harmonic transition-state theory on rev-vdW-DF2 gives the reaction Al(N(CH3)2)(acac)* → Al(N(CH3)2)* + acac* on Al-terminated RuAl(100) (acac: acetylacetonate) (remark: this method missed its lab check on barriers) a log10 of the forward rate constant in s⁻¹ (200 °C) of -4.2, a log10 of the forward rate constant in s⁻¹ (300 °C) of -1.0, a log10 of the forward rate constant in s⁻¹ (400 °C) of 1.2 and a log10 of the backward rate constant in s⁻¹ (300 °C, per site at unit coverages) of 10.4. r²SCAN+rVV10 predicts that the reaction Si-CH3 + NH3 → Si-NH2 + CH4 of one molecule with one Si-CH3 bond in hydrogenated amorphous silicon carbonitride (SiCN:H) with 39% H (modelled as Si36N22C28H54) (at one 1.87 Å bond picked for a low transition state, with the attacked Si bonded to 2 N and 2 C, and the leaving C to 3 H and 1 Si at angles of 109°, 110° and 114° to the bond, in the product) (remark: the glass is a bond-switching model) has a Bader charge of the attacked Si of 2.98 e and a Bader charge of the molecule's N of -1.59 e. DFT (PBEsol) gives tetragonal ZrO₂ in P42/nmc with Gd at 6.25% and Ga at 6.25% of the cation sites and O vacancies at 3.12% of the O sites for charge neutrality (stress-free, one quasi-random Zr28Gd2Ga2O62 cell) (remark: the same calculation in r2SCAN+rVV10 missed its lab check) an energy relative to the polar Pca21 phase of -32.1 meV per formula unit. RPBE//rev-vdW-DF2 predicts that chlorine adatom on the (110) face of CoSi₂ with both cobalt and silicon in the terminating layer (remark: the same calculation in rev-vdW-DF2 missed its lab check on binding energies) has a harmonic free energy of adsorption at 10 Pa (200 °C) of -1.90 eV, a harmonic free energy of adsorption at 10 Pa (300 °C) of -1.69 eV and a harmonic free energy of adsorption at 10 Pa (400 °C) of -1.49 eV. r²SCAN+rVV10 predicts that Pca2₁ Hf₀.₅Zr₀.₅O₂:N (6.25% anion-site substitution, 3.12% of O sites vacant for charge compensation) (stress-free, one quasi-random Hf16Zr16O58N4 cell) has a mean Bader charge of Hf of 2.70 e, a mean Bader charge of Zr of 2.66 e, a mean Bader charge of N of -1.77 e and a mean Bader charge of O of -1.36 e. DFT (r2SCAN) predicts that a Zn atom (bonded to 4 O; 3.53 Å from the defect) at an O vacancy holding one H (charge +1; as H on metal; the missing O was bonded to 1 In, 1 Ga and 2 Zn; nearest metals Zn at 2.0 Å, Zn at 2.0 Å, In at 2.2 Å, Ga at 2.5 Å and Zn at 3.4 Å) in amorphous oxide with a metal composition of In:Ga:Zn = 1:1:2 (remark: not checked against measurements; a learned potential made the glass; without the cell's charged background, about 0.2 eV higher per unit of positive charge; with the core hole its sign may differ) has an initial-state Zn 1s binding-energy shift (relative to its element's mean in the defect-free film) of -0.30 eV and an initial-state Zn 1s binding-energy shift (relative to the same atom without the defect) of 0.03 eV. hybrid DFT (HSE06) gives the point defect Zn_{Si} in Si (elemental silicon) (in its lowest form at each charge) (remark: the spin is unsure) a lowest principal value of the elastic dipole (positive if it expands the crystal) (charge 0) of -0.4 eV, a middle principal value of the elastic dipole (positive if it expands the crystal) (charge 0) of -0.4 eV and a highest principal value of the elastic dipole (positive if it expands the crystal) (charge 0) of 7.4 eV. r²SCAN with semicore states gives an O atom (bonded to 3 In and 1 Ga at 1.84 to 2.53 Å) in amorphous oxide with a metal composition of In:Ga:Zn = 3:1:2 (defect-free, quenched sample 3) (remark: such values missed their lab check; a learned potential made the glass) a quadrupole coupling C_Q of ¹⁷O of -3.05 MHz. r²SCAN-D4//ωB97X-D3(BJ) predicts that the gas-phase dissociative ionization e⁻ + Hguan → guan + H⁺ + 2 e⁻ (parent molecule: N,N'-diisopropyl-N'',N''-dimethylguanidine, guan: the neutral radical of the N,N'-diisopropyl-2-dimethylamidoguanidinato ligand) has a thermochemical threshold energy at 0 K of 17.50 eV. DFT (r2SCAN) gives a Ga atom (neighbours O at 1.85, 1.85, 1.86 and 1.88 Å; nearest metal Zn at 3.01 Å; 3.12 Å from the defect) at interstitial H (charge 0; as H on metal; nearest metals Zn at 1.7 Å, Zn at 1.9 Å, Ga at 3.1 Å, Zn at 3.4 Å and Ga at 3.6 Å) in a-GaZnO (Ga:Zn = 1:1) (remark: a learned potential made the glass; the structure isn't a minimum in HSE06; this method's Ga and In couplings were 30 to 70% too small in two measured radicals; the isotropic part lacks core polarization; this form is never the stable one in HSE06) an isotropic ⁶⁹Ga hyperfine coupling of -43.7 MHz, a principal ⁶⁹Ga hyperfine value (smallest in size) of -42.3 MHz, a principal ⁶⁹Ga hyperfine value (middle in size) of -44.1 MHz and a principal ⁶⁹Ga hyperfine value (largest in size) of -44.5 MHz. PBE0-D3(BJ)//ωB97X-D3(BJ) predicts that gaseous BCl(NEtMe) (name: chloro(ethylmethylamido)boron) (remark: not checked against measurements) has a vertical ionization energy of 7.86 eV, an adiabatic ionization energy of 6.33 eV, a vertical electron affinity of -0.04 eV, an adiabatic electron affinity of 0.38 eV and an anion vertical detachment energy of 0.99 eV. RPBE//rev-vdW-DF2 predicts that the reaction Ta((CH3)3CN)* → Ta(CH3C(CH2)(CH3)N)* + H* on Al-terminated Al3Ta(110) (remark: the barrier may be too low, as DFT didn't follow the whole path) has an activation barrier from the adsorbed reactant of 1.13 eV. r²SCAN ΔSCF gives an N atom (bonded to 6 Ta at 2.17 to 2.30 Å; 3.1 Å from the defect's centre; 2.2 Å into the electrode from the electrode's outer plane) at an N vacancy (4.4 Å into the electrode from the electrode's outer plane) in a stack of amorphous HfO2 between TaN(001) electrodes with 4.8 more O per nm² (remark: atoms' shifts narrowly missed their lab check; one small model of the interface; the stack has a lower, rebuilt form) a core-level N 1s binding-energy shift (relative to the same atom without the defect) of -0.17 eV. rev-vdW-DF2 gives Rh(CH2CHCHCH2)Cp adsorbed on Rh(211) precovered with 11.2 H per nm² (1.78 nm² cell) (remark: this method missed its lab check on clean surfaces; it binds differently on the clean surface) a change in adsorption energy from the clean surface (positive if weaker) of 1.00 eV. LAK on r²SCAN geometries predicts that an O atom (bonded to 2 In and 1 Zn; 3.89 Å from the defect) at an O vacancy (charge +2; the missing O was bonded to 1 In, 1 Ga and 1 Zn; nearest metals In at 2.6 Å, Zn at 2.9 Å and Zn at 3.4 Å) in low-density a-InGaZnO₄ (ρ = 5.24 g/cm³) (remark: such values missed their lab check; a learned potential made the glass; includes a lasting rearrangement of the glass) has a quadrupole coupling C_Q of ¹⁷O of 4.01 MHz. ωB97X-D3(BJ) gives gaseous Cr(OH) (name: hydroxochromium) a Hirshfeld charge on the Cr atom of 0.34 e, a Hirshfeld charge on the hydroxo ligand of -0.34 e, a Hirshfeld spin population on the Cr atom of 4.92 and a Hirshfeld spin population on the hydroxo ligand of 0.07. RPBE//r²SCAN+rVV10 gives the removal of one surface atom as H2O(g) on restructured a-SiO₂ terminated by free OH after adsorption of 4.1 HCl molecules per nm² (1.45 nm² cell) (remark: not checked against measurements; a rebuilt layer, which a real surface needn't reach; an upper bound; one patch of a glass that a learned potential made) a removal energy (at the easiest site found, with any ligands taken from the surface) of 0.28 eV. r²SCAN+rVV10 gives dicobalt hexacarbonyl tert-butylacetylene adsorbed on bare Ge(100), with buckled dimers (p(2×2)) (coverage 0.78 per nm², intact) (remark: this method missed its lab check; partly dissociated, with a bond stretched by over 18%) an adsorption energy (negative if bound) of -1.71 eV. harmonic transition-state theory on r²SCAN+rVV10//rev-vdW-DF2 gives the Si₂H₆* → SiH₃SiH₂* + H* step on the Si-terminated PtSi(011) slab (axes b < a < c) (remark: the same calculation in rev-vdW-DF2 missed its lab check on barriers) a log10 of the forward rate constant in s⁻¹ (200 °C) of 10.5, a log10 of the forward rate constant in s⁻¹ (300 °C) of 10.7, a log10 of the forward rate constant in s⁻¹ (400 °C) of 10.9, a log10 of the backward rate constant in s⁻¹ (300 °C, per site at unit coverages) of -3.0 and a log10 of the reaction probability per collision from the gas (300 °C) of -1.2. DFT (r2SCAN) predicts that interstitial O in rutile SnO2 (space group P42/mnm) (charge +1, C1 but nearly C2 symmetry, local vibrational mode: the highest of 2, mainly a stretch of O-O) (remark: its lab check passed, but had no case like this) has a harmonic wavenumber of 1145 cm-1, a harmonic wavenumber (¹⁸O in place of ¹⁶O at the defect's O) of 1113 cm-1 and a harmonic wavenumber (¹⁸O in place of ¹⁶O at an O 1.33 Å from the defect's O) of 1113 cm-1. DD-PBE0 gives the O₂ interstitial in amorphous In-Ga oxide with a cation ratio of In:Ga = 2:1 (at a site beside a void where it rests at charge 0 as a triplet O2 molecule, with O bonded to Ga at 2.33 Å, and O bonded to In at 2.41 Å) (remark: a learned potential made the glass; not checked against measurements, and a related check on crystals missed; one site in one model) a transition level below conduction band (0/-1) of 1.60 eV. PBE0-D3(BJ)/SMD//B3LYP-D4 with no outer waters gives the aqueous conversion of [TiO(NO3)(OH)(H2O)3] (distorted octahedral, singlet, ligand bound by 1 O) to [Ti(NO3)(OH)3(H2O)2] (octahedral, singlet, ligand bound by 1 O) (balanced by liquid water; ligand, in any protonation state: nitrate) (remark: not checked against measurements) a standard Gibbs energy change at 25 °C of -11.1 kJ/mol. DFT (r2SCAN) gives Au (fcc) sigma-7 (321)[1̄11] symmetric tilt grain boundary with K solute (one solute atom per 0.95 nm²) (remark: this method missed its lab check) a segregation energy from a substitutional site in bulk Au (negative if bound) (most stable site) of -0.93 eV. HISS gives the As_{Si}-V_{C} complex in 4H-carborundum (on the hexagonal site of Si and the quasi-cubic site of C, net spin 0 μB at charge +3 and 1 μB at charge +2) (remark: the pair isn't bound at some charges; this method missed its lab check) a transition level above valence band (+3/+2) of 1.11 eV and a transition level below conduction band (+3/+2) of 2.57 eV. optB86b-vdW on r²SCAN geometries predicts that Cu in solid solution in Ir (iridium) (space group Fm3̄m) (remark: the same calculation in r2SCAN missed its lab check on differences between solutes) has an equilibrium activation energy of diffusion by vacancies, from its most stable site of 4.04 eV. B3LYP-D4/C-PCM gives the first transition state in the aqueous cleavage of the Si-O bond of Si(CH3)3-OSi(OH)3 (a cluster model of a silylated oxide or low-k film) by OH⁻ (3 further explicit waters, etchant at 1 mol/L, associative path; at this point: Si-O forms) a Si-O distance (bond to the leaving group) of 1.759 Å, a magnitude of the imaginary frequency of 133 cm-1, a Si-O distance (forming bond) of 2.420 Å and an angle between the forming bond and the bond to the leaving group of 173 degrees. rev-vdW-DF2 predicts that MoI2 adsorbed on Mo(110) precovered with 10.7 N per nm² (1.12 nm² cell) (remark: this method missed its lab check on clean surfaces; the surface itself rearranges; the layer has a lower arrangement that the search missed) has a formation energy (against Mo(s), HI(g) and H2(g)) of -3.30 eV. r²SCAN on r²SCAN+rVV10 geometries predicts that a surface Co atom (bonded to 9 Co, and to S of the adsorbate; 0.1 Å above the adsorbate-free surface's top heavy atom; one of 2 alike) beside intact adsorbed EtSH on bare Co(0001) (coverage 1.19 per nm²) (remark: at best metastable, as a reacted form is lower) has a Bader charge of Co (ground state) of 0.03 e, a Bader charge of Co (with the core hole, counting its charge) of -0.05 e, a local spin moment of Co (ground state) of 1.63 μB and a local spin moment of Co (with the core hole) of 0.42 μB. transition-state theory on rev-vdW-DF2//r²SCAN+rVV10 gives the reaction [C6H4S]H* + RuO4 → [C6H4S]ORuO2(OH)* at a full inhibitor layer of benzenethiol (bound by PhSH → C6H5S* + ½ H2; 5.4 per nm²) on bare copper(111) (1.48 nm² cell, gas at 10 Pa) (remark: not checked against measurements; the adsorbed precursor is ionized, so this holds only at about one per cell; with estimated vibrations) a Arrhenius activation energy of the reaction from the adsorbed state (250 °C) of 0.85 eV and a log10 of the rate constant of the reaction from the adsorbed state in s⁻¹ (250 °C) of 3.4. ωB97M-V//ωB97X-D3(BJ) gives gaseous OsOF2 (name: difluorooxoosmium) a ground-state spin multiplicity of 1. LAK on r²SCAN geometries gives a Zn atom (bonded to 4 O; 3.05 Å from the defect) at interstitial H (charge -1; as H on metal; nearest metals Ga at 1.6 Å, Ga at 2.4 Å, Zn at 2.5 Å, Zn at 3.0 Å and In at 3.5 Å) in amorphous oxide with a metal composition of In:Ga:Zn = 2:2:1 (remark: such values missed their lab check; a learned potential made the glass; usually not the lowest form at this charge; includes a lasting rearrangement of the glass) a quadrupole coupling C_Q of ⁶⁷Zn of 13.6 MHz. r²SCAN ΔSCF gives an O atom (neighbours Ga at 1.84 Å (which has 4 O), Ga at 1.92 Å (3 O), In at 2.14 Å (5 O); 3.29 Å from the defect) at an O vacancy holding one H (charge -1; as H on metal; the missing O was bonded to 3 Ga; nearest metals Ga at 1.6 Å, Ga at 1.8 Å, Ga at 2.1 Å, Ga at 3.4 Å and Ga at 3.6 Å) in amorphous oxide with a metal composition of In:Ga:Zn = 1:3:2 (remark: not checked against measurements; a learned potential made the glass; metals trap two of the electrons, and in HSE06 such forms are almost never as stable as charge +1; without the cell's charged background, about 0.2 eV higher per unit of positive charge) a core-level O 1s binding-energy shift (relative to its element's mean in the defect-free film) of -0.25 eV.